| compound | space group | functional | result |
|---|---|---|---|
| Ti6IrPt5 | C2/m | DFT (r2SCAN) | energy of formation -0.98 eV per atom |
| RbLiPaSe3 | Cmcm | hybrid DFT (HSE06) | calculated band gap 2.41 eV |
| NaMgHSe | R-3m | hybrid DFT (HSE06) | calculated least direct gap 4.23 eV; calculated band gap with spin-orbit coupling 4.00 eV |
| CuV2Te2O10 | P-1 | DFT (r2SCAN) | mean electron mass 7.60 electron masses |